DFT results

| crystal | space group | theory | result |
|---|---|---|---|
| RbKZn2As2 | P-3m1, No. 164 | DFT (r2SCAN) | reciprocal of the direction-averaged inverse hole effective mass 0.132 m0 |
| SrMgIn4Pd2 | Immm, No. 71 | PET-OMat-S (machine-learned potential) | lowest optical phonon frequency at Γ (imaginary shown as negative) 58.23 1/cm |